DFT results

Si2P3 (space group Imm2)
functional: r²SCAN
calculated band gap: 0.00 eV

InGeCl3 (space group No. 160)
functional: GW (G₀W₀@r²SCAN)
calculated band gap: 2.82 eV